DFT results

Calculations on a B–Li defect pair (B_Al–Li_Al) in AlN (defect charge of -2) with r²SCAN (remark: such values missed their lab check) yield a ΔEB(N 1s) w.r.t. perfect bulk (initial-state approx., 1 atom, 3.4 Å from defect center) of -1.99 eV.
With r²SCAN, we obtain for a B–C defect pair (B_N–C_N) in h-BN (defect charge +3, lattice constants taken from experiment) (remark: such values missed their lab check) a ΔEB(N 1s) w.r.t. perfect bulk (initial-state approx., 1 atom, 1.8 Å from defect center) of 4.57 eV, a ΔEB(N 1s) w.r.t. perfect bulk (initial-state approx., 1 atom, 2.2 Å from defect center) of 4.63 eV, a ΔEB(N 1s) w.r.t. perfect bulk (initial-state approx., 1 atom, 2.5 Å from defect center) of 2.48 eV, a ΔEB(N 1s) w.r.t. perfect bulk (initial-state approx., 1 atom, 2.9 Å from defect center) of 4.58 eV, an initial-state N 1s core-level binding-energy shift relative to the perfect crystal (single atom 3.1 Å from the defect center, lower value of the 2 inequivalent sites at that distance) of 2.42 eV and an initial-state N 1s core-level binding energy shift relative to the pristine crystal for an atom 3.1 Å from the defect center (higher value of 2 inequivalent site types at that distance) of 2.80 eV.